formula & system & method & remark & result \\
\hline
O vacancy plus added NH near the interface between amorphous SiO$_{2}$ and the amorphous InGaZnO$_{4}$ beneath it & 2.2 Å into the amorphous InGaZnO4 from interface 1 & HSE06 & one site in one model; a lower structure may be missing; the passivant doesn't stay bonded at the defect; a nearby site is lower; a lower state of another sort isn't counted; includes a wider rearrangement of the stack; an unsure charge correction; not checked against measurements & binding energy relative to an isolated NH radical (positive if bound) with the Fermi level at the valence band maximum of amorphous InGaZnO$_{4}$ 9.09 eV; E$_{b}$(NH) (free-radical reference, E$_{F}$ at mid-gap of a-InGaZnO$_{4}$, positive if bound) 3.84 eV \\
O vacancy plus added NH near the interface between amorphous HfO$_{2}$ and the amorphous SiO$_{2}$ beneath it & 1.2 Å into the amorphous HfO2 from interface 1 & HSE06 & one site in one model; a nearby site is lower; a lower state of another sort isn't counted; a lower structure may be missing; not checked against measurements & E$_{b}$(NH) (free-radical reference, E$_{F}$ at mid-gap of a-HfO$_{2}$, positive if bound) 4.77 eV \\